First-principles data

According to HISS, B_Si at the N_2O≡Si• dangling-bond site near the Si$_{2}$N$_{2}$O/Si(001) interface (3.4 Å into the amorphous Si2N2O from interface 2) (remark: one site in one model; not checked against measurements) has a passivation reaction energy (negative if exothermic) exchanging atoms with α-rhombohedral B and Si (Fermi level at mid-gap of Si) of -0.19 eV.